DFT results

SiCl₂ on a tetragonal MoSi₂(110) surface terminated by both Mo and Si atoms | rev-vdW-DF2 | shortest bond from adsorbate Si to surface Mo 2.38 Å | Cl-Si bond length within the adsorbate 2.10 Å
adsorbed Si atom on Mo(111) | rev-vdW-DF2 | shortest bond from adsorbate Si to surface Mo 2.50 Å
SiH3Cl adsorbed on Si-terminated Mo3Si(110) | rev-vdW-DF2 | shortest bond from adsorbate Si to surface Mo 2.61 Å | shortest bond from adsorbate Si to surface Si 2.71 Å | shortest bond from adsorbate H to surface Mo 1.82 Å | longest Si-H bond length within the adsorbate 1.70 Å | Si-Cl bond length within the adsorbate 2.13 Å